Formula, Functional, Remark, Work of separation [J/m²]
Σ13 (320) twin boundary in B20 CoSi, RPBE, not checked against measurements; the cut leaves faces that lie above the crystal's plain ones, 3.07